Computed values

According to DFT-PBEsol, a neutral Mo_{Cr} center in Mo₃Cr [Pm-3n] (32-atom simulation cell, Mo-rich chemical potentials) has a defect formation energy of 0.51 eV.
According to PET-OMat-S (machine-learned potential), HfZr7S4 [Cm] has a shear modulus (Hill average) of 48.94 GPa, a Young's modulus (Hill average) of 128.4 GPa, a highest zone-centre vibration of the computed cell of 312.1 cm⁻¹, an energy of mixing from Hf2S and Zr2S in the P63/mmc structure of 1.093 meV/atom, a Poisson's ratio (Hill average) of 0.312 and a longitudinal speed of sound in a polycrystal of 5.266 km/s.
According to DFT (LDA), a Ca_{Sr} center in SrP₄ [P-1] (1 out of 6) (remark: doubtful: it includes the strain energy of another functional's geometry) has a substitution energy of -0.10 eV.
According to PET-OMat-S (machine-learned potential), Co2NiPd11Sb2 [I4/mmm] has a volume of 15.3 Å³ per atom.
At the hybrid DFT (HSE06) level, Ag₇Cu₂ [C2/m] (remark: doubtful) shows a density of states within about 0.4 eV of the Fermi level of 0.218 states/eV per atom.
At the hybrid DFT (HSE06) level, Ag substituting for Rh (site 4 of 5) in Rh5Co7 [P3m1] (20% Ag) shows a largest spin moment on one atom of 2.299 μB.
At the rVV10 level, a Te_{Se} center (site 1 of 3) in TaW₃S₂Se₆ [Pmm2] (1 out of 12) shows a substitution energy of 0.79 eV.
According to DFT-PBEsol, PtPd2Au [C2/m] (remark: doubtful: it relaxed to a cell whose proportions differ from the given one's by over 8%) has a density of states within about 0.2 eV of the Fermi level of 1.478 states/eV per atom, a mean Fermi velocity of 2.969 10⁵ m/s, a shear modulus (Hill average) of 55.32 GPa, a Young's modulus (Hill average) of 153.0 GPa, an elastic constant C11 of 317.6 GPa and an elastic constant C12 of 178.4 GPa.
At the DFT (r2SCAN) level, the (001) surface plane of ZnInGa [C2/m] (t_film = 6.0 Å) shows a work function of 4.29 eV.
At the hybrid DFT (HSE06) level, ScBi₂InO₆ [R3] shows a calculated widest gap near the Fermi level of 4.306 eV and a calculated gap between filled and empty levels of 4.306 eV.
According to r2SCAN+rVV10, Cu6ZnCdSn4O12 [I4mm] has a volume of 14.3 Å³ per atom.
At the PET-OMAD-S (machine-learned potential) level, a neutral Vac_{Nb} center (site 1 of 5) in Nb₁₂MoAl₃ [Pmmm] (32 atoms per supercell, pure elements as reference) shows a defect formation energy of 2.76 eV.
At the r2SCAN+D3(BJ)-ATM level, the (001) surface plane of RhPt₃In [Cmcm] (t_film = 3.9 Å) shows a surface energy of 2.06 J/m².
At the mBEEF level, vanadium on the La site in anti-ThCr2Si2-type La₂BiO₂ (1 out of 10) (remark: doubtful: it includes the strain energy of another functional's geometry) shows a substitution energy of 4.27 eV.
According to HSE06+D3(BJ), a sheet of CuAs2Se [P3m1] (1 layer) (remark: doubtful: it includes the strain energy of another functional's geometry) has an energy of formation of 0.27 eV per atom.
According to MVS, a 2D sheet of In₂Sb₂Se₃Te₃ [C2/m] (2-layer-thick film) has an ionization potential of 5.65 eV.
According to r2SCAN+rVV10, the (100) surface plane of BaAuNiSn₂ [P4/nmm] (t_film = 4.7 Å) has a work function of 2.89 eV.
At the MACE-MPA-0 (machine-learned potential) level, Ir₁₆NiPt [C2/m] shows a volume of 14.3 Å³ per atom.
At the rMS-RPBEl level, a neutral Vac_{Ga} center (site 2 of 3) in Y₂RuIr₃Ga₄ [P-4m2] (30 atoms per supercell, pure elements as reference) (remark: doubtful: it includes the strain energy of another functional's geometry) shows a defect formation energy of 1.24 eV.
According to HISS, the (110) surface plane of Cu₂GeSe₃ [Cmc2₁] (t_film = 11.7 Å) has an electron affinity of 4.09 eV.
At the DFT (r2SCAN) level, a neutral Clᵢ center in Cs₂ThCl₆ [P-3m1] (supercell of 27 atoms) shows a largest shift of a host atom of 0.452 Å.
At the DFT (r2SCAN) level, the (11-20) surface plane of InAu₂SbBi₂ [R3m] (t_film = 4.7 Å) shows an electron affinity of 4.09 eV.
At the DFT (r2SCAN) level, the (010) surface of La2CoMnO6 [P21/c] (5.4 Å film) shows an ionization potential of 5.04 eV.
At the DFT (r2SCAN) level, a Sb_{Ta} center in 1T-TaS₂ (1 out of 9) shows a density of states within about 0.4 eV of the Fermi level of 0.386 states/eV per atom.